We ran WC on N2TaV in P-6m2, No. 187 (+2.4% biaxial strain in the (10-10) plane) (remark: doubtful) and found that its density of states within about 0.2 eV of the Fermi level is 0.079 states/eV per atom.

We ran PBE on a two-dimensional crystal of Sb2SeTe2 and found that its calculated band gap is 0.85 eV.

When Al2RuFeO6 in C2/m is calculated with HSE06, the magnetic moment is 0.50 μB per atom.

When AlN8Sc6Y in C2/m, No. 12 is calculated with PET-OMat-S (machine-learned potential), the lowest optical phonon at the zone centre (negative if imaginary) is -154.0 cm⁻¹.

When ordered Ge0.125Si0.875 in Cmm2, No. 35 (at 1.5 GPa) is calculated with Tersoff (force field), the volume is 21.2 Å³ per atom.

When HfNbO4 in C2/m, No. 12 is calculated with r²SCAN, the mean distance from the Nb site to its 6 nearest neighbours is 2.068 Å.

We ran PBEsol on tungsten mononitride (WN) in P6_3mc, No. 186 (-3.6% biaxial strain in the (0001) plane, other dimensions held) and found that its lowest optical phonon at the zone centre (negative if imaginary) is 62.47 cm⁻¹.

We ran PBEsol on Cs2CuAsBr6 in P4/mmm (at 1.5 GPa) and found that its volume is 28.4 Å³ per atom.

When Hf2O6PbSr in P4/mmm, No. 123 is calculated with r²SCAN (remark: doubtful: it includes the strain energy of another functional's geometry), the formation energy is -3.28 eV per atom.

We ran PBE on ordered CuTe0.5Se0.5 in P-6m2, No. 187 (-3% biaxial strain in the (0001) plane, other dimensions held) and found that its mean distance to the nearest neighbour is 2.596 Å, its shortest distance from Te to its first shell of neighbours is 2.668 Å and its longest distance from Te to its first shell of neighbours is 2.668 Å.

When GeSb2Se4 in I-4m2, No. 119 is calculated with PBE, the lattice constant a is 5.732 Å, the lattice constant c is 11.33 Å, the density is 5.639 g/cm³ and the mean distance to the nearest neighbour is 2.835 Å.

We ran MACE-MPA-0 (machine-learned potential) on Co11Ru in Pmm2, No. 25 and found that its lowest optical phonon at the zone centre (negative if imaginary) is 75.33 cm⁻¹.

We ran PET-OMat-S (machine-learned potential) on C2CrMoS2 in P2/m, No. 10 and found that its lowest optical phonon at the zone centre (negative if imaginary) is -342.0 cm⁻¹.

When ScB2P3 in Cmcm is calculated with rev-vdW-DF2, the formation energy is -0.25 eV per atom.

We ran PBE on HfMoN4Ti2 in P3m1, No. 156 (at 4.5 GPa) and found that its volume is 10.1 Å³ per atom.

We ran LDA on CGe2Si in P3m1, No. 156 (at 12 GPa) and found that its volume is 15.5 Å³ per atom.

When unstrained CsH2AsO4 (I-42d) is measured, the density is 3.53 g/cm³ (single crystal). When CsH2AsO4 in P21/m (+1% uniaxial strain along [100]) is calculated with PBE, the lattice constant a is 5.243 Å, the lattice constant b is 6.636 Å, the lattice constant c is 8.153 Å, the density is 3.360 g/cm³, the mean distance to the nearest neighbour is 1.518 Å and the shortest distance from Cs to its first shell of neighbours is 3.194 Å.

We ran PBE on Mg6O7Zn in R-3m, No. 166 and found that its hole mass (harmonic mean over directions) is 1.742 m_e.

We ran PBE+D3(BJ) on HfPtS2Se2 in P2/m, No. 10 and found that its formation energy is -0.89 eV per atom.

We ran rev-vdW-DF2 on B6N5P in Cm, No. 8 (+1.6% biaxial strain in the (001) plane) and found that its mean in-plane stress, positive in tension is 5.567 GPa.

When cubic lead titanate is calculated with WC, the calculated smallest direct gap is 1.561 eV.

When O7SZr4 in Pmm2, No. 25 is calculated with PBEsol (remark: doubtful), the electron effective mass is 0.86 electron masses.

We ran BLYP on AlMoN in P4/nmm, No. 129 (on the lattice of NbAlN) and found that its density of states within about 0.2 eV of the Fermi level is 0.573 states/eV per atom.

When hafnium silicate (HfSiO4) in Cmmm, No. 65 is calculated with PBE, the elastic Debye temperature is 648.5 K.